Q: What does r2SCAN meta-GGA give for AlCrVO7 (P21)?
A: The formation energy is -2.4 eV per atom.

Task: estimate the r²SCAN+rVV10 result for FrLaS2 (R3m).
Answer: formation energy -2.1 eV per atom